Relaxed structures from a DFT study of CH3CHCHCH2 adsorbed on Rh(100)

They can include metastable forms and reference structures, such as a clean host or a free molecule. Learned potentials proposed many of the starting structures, and made any amorphous part.

A slab (C4H7Rh80), relaxed in rev-vdW-DF2 with the first 48 atoms held:
91
Lattice="10.7803 0 0 0 10.7803 0 0 0 25" pbc="T T F"
Rh 0 0 6
Rh 2.695 0 6
Rh 5.39 0 6
Rh 8.085 0 6
Rh 0 2.695 6
Rh 2.695 2.695 6
Rh 5.39 2.695 6
Rh 8.085 2.695 6
Rh 0 5.39 6
Rh 2.695 5.39 6
Rh 5.39 5.39 6
Rh 8.085 5.39 6
Rh 0 8.085 6
Rh 2.695 8.085 6
Rh 5.39 8.085 6
Rh 8.085 8.085 6
Rh 1.347 1.347 7.906
Rh 4.043 1.347 7.906
Rh 6.738 1.347 7.906
Rh 9.433 1.347 7.906
Rh 1.347 4.043 7.906
Rh 4.043 4.043 7.906
Rh 6.738 4.043 7.906
Rh 9.433 4.043 7.906
Rh 1.347 6.738 7.906
Rh 4.043 6.738 7.906
Rh 6.738 6.738 7.906
Rh 9.433 6.738 7.906
Rh 1.347 9.433 7.906
Rh 4.043 9.433 7.906
Rh 6.738 9.433 7.906
Rh 9.433 9.433 7.906
Rh 0 0 9.811
Rh 2.695 0 9.811
Rh 5.39 0 9.811
Rh 8.085 0 9.811
Rh 0 2.695 9.811
Rh 2.695 2.695 9.811
Rh 5.39 2.695 9.811
Rh 8.085 2.695 9.811
Rh 0 5.39 9.811
Rh 2.695 5.39 9.811
Rh 5.39 5.39 9.811
Rh 8.085 5.39 9.811
Rh 0 8.085 9.811
Rh 2.695 8.085 9.811
Rh 5.39 8.085 9.811
Rh 8.085 8.085 9.811
Rh 1.344 1.348 11.746
Rh 4.041 1.349 11.73
Rh 6.738 1.351 11.733
Rh 9.426 1.355 11.749
Rh 1.333 4.027 11.749
Rh 4.04 4.042 11.733
Rh 6.75 4.034 11.739
Rh 9.431 4.047 11.736
Rh 1.347 6.733 11.73
Rh 4.042 6.734 11.728
Rh 6.731 6.735 11.722
Rh 9.432 6.741 11.726
Rh 1.349 9.435 11.738
Rh 4.04 9.431 11.728
Rh 6.736 9.434 11.725
Rh 9.439 9.438 11.736
Rh 0.001 5.411 13.547
Rh 8.08 5.416 13.546
Rh 8.081 8.08 13.547
Rh 8.062 10.755 13.544
Rh 2.71 2.694 13.554
Rh 5.384 2.694 13.553
Rh 8.041 2.716 13.615
Rh 2.694 5.39 13.556
Rh 5.388 5.39 13.555
Rh 2.696 8.079 13.551
Rh 5.39 8.086 13.553
Rh 10.779 8.08 13.551
Rh 2.709 10.773 13.555
Rh 5.383 10.777 13.553
Rh 10.772 10.777 13.612
Rh 0.021 2.704 13.664
C 9.632 2.731 15.484
H 8.569 2.356 15.559
C 10.407 0.302 15.671
C 10.649 1.736 15.684
H 9.335 0.044 15.777
H 9.757 3.706 15.959
H 0.809 2.063 16.143
H 0.375 9.142 16.303
H 1.593 10.442 16.349
C 0.528 10.211 16.519
H 0.312 10.371 17.592

A slab (C4H7Rh80), relaxed in rev-vdW-DF2 with the first 48 atoms held:
91
Lattice="10.7803 0 0 0 10.7803 0 0 0 25" pbc="T T F"
Rh 0 0 6
Rh 2.695 0 6
Rh 5.39 0 6
Rh 8.085 0 6
Rh 0 2.695 6
Rh 2.695 2.695 6
Rh 5.39 2.695 6
Rh 8.085 2.695 6
Rh 0 5.39 6
Rh 2.695 5.39 6
Rh 5.39 5.39 6
Rh 8.085 5.39 6
Rh 0 8.085 6
Rh 2.695 8.085 6
Rh 5.39 8.085 6
Rh 8.085 8.085 6
Rh 1.347 1.347 7.906
Rh 4.043 1.347 7.906
Rh 6.738 1.347 7.906
Rh 9.433 1.347 7.906
Rh 1.347 4.043 7.906
Rh 4.043 4.043 7.906
Rh 6.738 4.043 7.906
Rh 9.433 4.043 7.906
Rh 1.347 6.738 7.906
Rh 4.043 6.738 7.906
Rh 6.738 6.738 7.906
Rh 9.433 6.738 7.906
Rh 1.347 9.433 7.906
Rh 4.043 9.433 7.906
Rh 6.738 9.433 7.906
Rh 9.433 9.433 7.906
Rh 0 0 9.811
Rh 2.695 0 9.811
Rh 5.39 0 9.811
Rh 8.085 0 9.811
Rh 0 2.695 9.811
Rh 2.695 2.695 9.811
Rh 5.39 2.695 9.811
Rh 8.085 2.695 9.811
Rh 0 5.39 9.811
Rh 2.695 5.39 9.811
Rh 5.39 5.39 9.811
Rh 8.085 5.39 9.811
Rh 0 8.085 9.811
Rh 2.695 8.085 9.811
Rh 5.39 8.085 9.811
Rh 8.085 8.085 9.811
Rh 1.331 1.333 11.749
Rh 4.038 1.347 11.73
Rh 6.74 1.349 11.738
Rh 9.433 1.344 11.746
Rh 1.347 4.04 11.733
Rh 4.039 4.042 11.728
Rh 6.736 4.04 11.728
Rh 9.434 4.041 11.73
Rh 1.339 6.75 11.739
Rh 4.04 6.731 11.722
Rh 6.739 6.736 11.725
Rh 9.436 6.738 11.734
Rh 1.352 9.431 11.736
Rh 4.046 9.432 11.726
Rh 6.743 9.439 11.736
Rh 9.441 9.427 11.749
Rh 2.716 0.001 13.547
Rh 2.72 8.08 13.546
Rh 5.385 8.081 13.547
Rh 8.06 8.063 13.544
Rh -0.001 2.71 13.554
Rh 2.695 2.694 13.556
Rh 5.384 2.697 13.551
Rh 8.078 2.71 13.555
Rh 2.695 5.388 13.556
Rh 5.391 5.39 13.554
Rh 8.082 5.383 13.553
Rh 10.779 5.384 13.553
Rh 0.02 8.041 13.614
Rh 5.385 10.779 13.551
Rh 8.082 10.772 13.612
Rh 0.009 0.022 13.665
C 0.033 9.634 15.486
H 10.435 8.574 15.562
C 8.388 10.419 15.674
C 9.823 10.655 15.684
H 8.125 9.349 15.786
H 1.01 9.757 15.96
H 10.155 0.816 16.141
H 6.451 0.396 16.304
H 7.752 1.611 16.336
C 7.52 0.549 16.516
H 7.683 0.341 17.59

A slab (C4H7Rh80), relaxed in rev-vdW-DF2 with the first 48 atoms held:
91
Lattice="10.7803 0 0 0 10.7803 0 0 0 25" pbc="T T F"
Rh 0 0 6
Rh 2.695 0 6
Rh 5.39 0 6
Rh 8.085 0 6
Rh 0 2.695 6
Rh 2.695 2.695 6
Rh 5.39 2.695 6
Rh 8.085 2.695 6
Rh 0 5.39 6
Rh 2.695 5.39 6
Rh 5.39 5.39 6
Rh 8.085 5.39 6
Rh 0 8.085 6
Rh 2.695 8.085 6
Rh 5.39 8.085 6
Rh 8.085 8.085 6
Rh 1.347 1.347 7.906
Rh 4.043 1.347 7.906
Rh 6.738 1.347 7.906
Rh 9.433 1.347 7.906
Rh 1.347 4.043 7.906
Rh 4.043 4.043 7.906
Rh 6.738 4.043 7.906
Rh 9.433 4.043 7.906
Rh 1.347 6.738 7.906
Rh 4.043 6.738 7.906
Rh 6.738 6.738 7.906
Rh 9.433 6.738 7.906
Rh 1.347 9.433 7.906
Rh 4.043 9.433 7.906
Rh 6.738 9.433 7.906
Rh 9.433 9.433 7.906
Rh 0 0 9.811
Rh 2.695 0 9.811
Rh 5.39 0 9.811
Rh 8.085 0 9.811
Rh 0 2.695 9.811
Rh 2.695 2.695 9.811
Rh 5.39 2.695 9.811
Rh 8.085 2.695 9.811
Rh 0 5.39 9.811
Rh 2.695 5.39 9.811
Rh 5.39 5.39 9.811
Rh 8.085 5.39 9.811
Rh 0 8.085 9.811
Rh 2.695 8.085 9.811
Rh 5.39 8.085 9.811
Rh 8.085 8.085 9.811
Rh 4.042 1.349 11.74
Rh 6.737 1.344 11.727
Rh 9.433 1.347 11.728
Rh 1.353 1.356 11.744
Rh 4.043 4.041 11.749
Rh 6.737 4.042 11.727
Rh 9.432 4.044 11.73
Rh 1.352 6.732 11.742
Rh 4.03 6.725 11.749
Rh 6.731 6.739 11.728
Rh 9.433 6.74 11.726
Rh 1.348 9.433 11.732
Rh 4.037 9.428 11.736
Rh 6.737 9.433 11.727
Rh 9.429 9.435 11.724
Rh 1.35 4.05 11.75
Rh 5.41 2.685 13.547
Rh 10.762 2.691 13.548
Rh 10.768 8.095 13.548
Rh 2.695 0 13.554
Rh 8.084 0.001 13.555
Rh 2.689 2.699 13.619
Rh 8.083 2.696 13.552
Rh 5.41 5.395 13.551
Rh 8.081 5.391 13.551
Rh 10.755 5.402 13.55
Rh 2.689 8.101 13.562
Rh 5.395 8.087 13.552
Rh 8.084 8.083 13.553
Rh 5.39 10.774 13.554
Rh 10.777 10.775 13.552
Rh 2.691 5.409 13.696
C 2.528 2.992 15.696
C 3.03 4.349 15.733
C 2.222 5.522 15.793
H 4.101 4.471 15.941
H 1.138 5.352 15.908
H 1.472 2.864 15.976
H 2.26 7.684 16.004
H 3.185 2.228 16.129
H 3.821 6.877 16.35
C 2.729 6.78 16.445
H 2.47 6.787 17.52

A slab (C4H7Rh80), relaxed in rev-vdW-DF2 with the first 48 atoms held:
91
Lattice="10.7803 0 0 0 10.7803 0 0 0 25" pbc="T T F"
Rh 0 0 6
Rh 2.695 0 6
Rh 5.39 0 6
Rh 8.085 0 6
Rh 0 2.695 6
Rh 2.695 2.695 6
Rh 5.39 2.695 6
Rh 8.085 2.695 6
Rh 0 5.39 6
Rh 2.695 5.39 6
Rh 5.39 5.39 6
Rh 8.085 5.39 6
Rh 0 8.085 6
Rh 2.695 8.085 6
Rh 5.39 8.085 6
Rh 8.085 8.085 6
Rh 1.347 1.347 7.906
Rh 4.043 1.347 7.906
Rh 6.738 1.347 7.906
Rh 9.433 1.347 7.906
Rh 1.347 4.043 7.906
Rh 4.043 4.043 7.906
Rh 6.738 4.043 7.906
Rh 9.433 4.043 7.906
Rh 1.347 6.738 7.906
Rh 4.043 6.738 7.906
Rh 6.738 6.738 7.906
Rh 9.433 6.738 7.906
Rh 1.347 9.433 7.906
Rh 4.043 9.433 7.906
Rh 6.738 9.433 7.906
Rh 9.433 9.433 7.906
Rh 0 0 9.811
Rh 2.695 0 9.811
Rh 5.39 0 9.811
Rh 8.085 0 9.811
Rh 0 2.695 9.811
Rh 2.695 2.695 9.811
Rh 5.39 2.695 9.811
Rh 8.085 2.695 9.811
Rh 0 5.39 9.811
Rh 2.695 5.39 9.811
Rh 5.39 5.39 9.811
Rh 8.085 5.39 9.811
Rh 0 8.085 9.811
Rh 2.695 8.085 9.811
Rh 5.39 8.085 9.811
Rh 8.085 8.085 9.811
Rh 1.346 1.349 11.73
Rh 6.741 1.348 11.728
Rh 4.045 1.35 11.728
Rh 9.434 1.35 11.733
Rh 1.347 4.046 11.746
Rh 4.04 4.041 11.738
Rh 6.742 4.043 11.73
Rh 9.449 4.057 11.749
Rh 1.34 6.744 11.749
Rh 4.037 6.732 11.736
Rh 6.734 6.738 11.726
Rh 9.428 6.739 11.736
Rh 1.344 9.432 11.734
Rh 4.041 9.435 11.725
Rh 6.74 9.439 11.722
Rh 9.441 9.421 11.739
Rh 8.065 5.389 13.547
Rh 2.72 8.109 13.545
Rh 5.396 8.089 13.547
Rh 8.06 8.091 13.546
Rh 0.001 0.006 13.553
Rh 2.698 0.008 13.553
Rh 5.39 0 13.554
Rh 8.086 0.002 13.555
Rh 0.001 2.68 13.554
Rh 2.703 2.681 13.555
Rh 5.396 2.694 13.551
Rh 8.085 2.696 13.556
Rh 2.7 5.4 13.613
Rh 5.396 5.392 13.551
Rh 10.759 8.129 13.614
Rh 10.771 5.369 13.664
C 10.749 6.532 15.485
H 0.331 7.598 15.56
C 0.977 5.527 15.682
C 2.407 5.787 15.669
H 2.651 6.863 15.769
H 9.776 6.395 15.962
H 0.661 4.581 16.14
H 4.359 5.069 16.298
H 3.076 3.834 16.357
C 3.293 4.902 16.519
H 3.133 5.124 17.591

A slab (C4H7Rh80), relaxed in rev-vdW-DF2 with the first 48 atoms held:
91
Lattice="10.7803 0 0 0 10.7803 0 0 0 25" pbc="T T F"
Rh 0 0 6
Rh 2.695 0 6
Rh 5.39 0 6
Rh 8.085 0 6
Rh 0 2.695 6
Rh 2.695 2.695 6
Rh 5.39 2.695 6
Rh 8.085 2.695 6
Rh 0 5.39 6
Rh 2.695 5.39 6
Rh 5.39 5.39 6
Rh 8.085 5.39 6
Rh 0 8.085 6
Rh 2.695 8.085 6
Rh 5.39 8.085 6
Rh 8.085 8.085 6
Rh 1.347 1.347 7.906
Rh 4.043 1.347 7.906
Rh 6.738 1.347 7.906
Rh 9.433 1.347 7.906
Rh 1.347 4.043 7.906
Rh 4.043 4.043 7.906
Rh 6.738 4.043 7.906
Rh 9.433 4.043 7.906
Rh 1.347 6.738 7.906
Rh 4.043 6.738 7.906
Rh 6.738 6.738 7.906
Rh 9.433 6.738 7.906
Rh 1.347 9.433 7.906
Rh 4.043 9.433 7.906
Rh 6.738 9.433 7.906
Rh 9.433 9.433 7.906
Rh 0 0 9.811
Rh 2.695 0 9.811
Rh 5.39 0 9.811
Rh 8.085 0 9.811
Rh 0 2.695 9.811
Rh 2.695 2.695 9.811
Rh 5.39 2.695 9.811
Rh 8.085 2.695 9.811
Rh 0 5.39 9.811
Rh 2.695 5.39 9.811
Rh 5.39 5.39 9.811
Rh 8.085 5.39 9.811
Rh 0 8.085 9.811
Rh 2.695 8.085 9.811
Rh 5.39 8.085 9.811
Rh 8.085 8.085 9.811
Rh 1.341 1.345 11.75
Rh 4.035 1.342 11.743
Rh 6.738 1.347 11.732
Rh 9.438 1.343 11.743
Rh 1.346 4.043 11.73
Rh 4.043 4.043 11.728
Rh 6.735 4.046 11.724
Rh 9.43 4.042 11.726
Rh 1.348 6.738 11.727
Rh 4.046 6.739 11.727
Rh 6.737 6.738 11.727
Rh 9.431 6.744 11.728
Rh 1.349 9.433 11.749
Rh 4.042 9.434 11.74
Rh 6.742 9.438 11.736
Rh 9.445 9.445 11.749
Rh 2.7 2.714 13.547
Rh 8.076 2.707 13.548
Rh 2.705 8.066 13.547
Rh 2.693 0.007 13.619
Rh 5.391 0 13.554
Rh 8.071 0.006 13.562
Rh 5.395 2.698 13.552
Rh 10.769 2.72 13.55
Rh 0 5.394 13.551
Rh 2.694 5.393 13.552
Rh 5.389 5.391 13.555
Rh 8.087 5.392 13.554
Rh 5.396 8.085 13.554
Rh 8.083 8.08 13.552
Rh 10.775 8.065 13.551
Rh 10.762 0.005 13.694
C 2.415 0.18 15.697
C 1.061 10.449 15.732
C 10.662 0.468 15.792
H 0.045 1.552 15.908
H 0.948 9.377 15.938
H 8.503 0.417 16.017
H 2.535 1.237 15.973
H 3.183 10.309 16.13
H 9.319 9.64 16.35
C 9.411 10.731 16.45
H 9.411 0.205 17.527
